Q: What does r2SCAN+rVV10 give for wurtzite AlN with B on 4.17% of the cation sites ((0001) film at -1% biaxial strain, one quasi-random Al46B2N48 cell, lowest unconstrained path found for polarization reversal in 48 formula units) (remark: not checked against measurements)?
A: The ferroelectric switching barrier is 91.5 meV per formula unit.